Ge1 O2, (001) thin film, about 11 Å thick, with S for the outermost O by PBE → ⟨d_NN⟩ 1.797 Å, thickness d from the bottommost to the topmost atom 11.87 Å, nearest-neighbor distance between a substituted site and the rest of the film 2.024 Å
(112̄0) Al2 C1 S1 surface (R3m), 5.2 Å film by PBEsol → ⟨d_NN⟩ 1.999 Å, geometric slab thickness excluding atomic radii 3.812 Å, minimum interatomic distance 1.855 Å